Calculated properties

crystal	symmetry	case	theory	density of states within about 0.4 eV of the Fermi level [states/eV per atom]
TiTaGe	I4/mmm	Nb substituting for Ta, 1 in 10	PBEsol	0.612